DFT results

When Ge2P2Se6 (space group Pc) is calculated with r2SCAN+rVV10, the formation energy from the elements is -0.16 eV per atom.
When Rb2Cu2PuS4 (space group C2/m) is calculated with r²SCAN, the formation energy from the elements is -1.30 eV per atom.